r2SCAN gives TiCo2 (P63/mmc, #194) a nearest-neighbour Co–Co distance of 2.32 Å and a NN Ti–Co separation of 2.74 Å.
r2SCAN predicts that Li3YSc2Se6 (C2/m, #12) has an electron DOS mass m_de of 1.3 m0, an effective density of states for electrons at T = 300 K of 3.8e+19 cm^-3, an energy difference between the first and second conduction bands of 0.29 eV, an effective mass of a hole (m*_h) of 0.79 m0, a hole density-of-states effective mass of 2.2 m0 and a VB effective density of states at 300 K of 8.1e+19 cm^-3.
r2SCAN+rVV10 gives LiAg2UCl8 (P2/m, #10) a m_e* along a of 7.2 m0, an effective mass of electrons along the ab-plane normal of 48 m0 and an electron effective mass along b of 48 m0.
HSE06 predicts that Ca3Mn2Si4O14 (C2/c, #15) has a theoretical energy gap of 3.78 eV.
r2SCAN+rVV10 gives Na2Au2UTe4 (C2/m, #12) an electron DOS mass m_de of 5.2 m0, an effective density of states for electrons at T = 300 K of 2.9e+20 cm^-3, a CB1–CB2 separation within the CBM spin channel of 0.12 eV, an effective mass of a hole (m*_h) of 0.60 m0, a hole density-of-states effective mass of 1.5 m0 and a VB effective density of states at 300 K of 4.6e+19 cm^-3.
r2SCAN predicts that K3Pm2SmO6 (C2/m, #12) has a hole effective mass along the b axis of 2.0 m0, a hole effective mass along the a axis of 2.0 m0 and a hole effective mass m_h* normal to the (001) plane of 7.4 m0.
r2SCAN gives LiPr4Ge4 (Pnma) a number of 5d electrons per praseodymium atom in filled states of 2.1, a band center ε_5d − E_F of occupied Pr states of -2.02 eV, a number of 4s electrons per germanium atom in filled states of 1.4, a band center ε_4s − E_F of occupied Ge states of -8.19 eV, a number of 4p electrons per germanium atom in filled states of 3.0 and a band center ε_4p − E_F of occupied Ge states of -2.04 eV.
r2SCAN predicts that Ir-193 Moessbauer spectrometry of Rh3Ir (Cmmm, #65) has an Ir Mössbauer isomer shift with respect to iridium metal of 0.66 mm/s.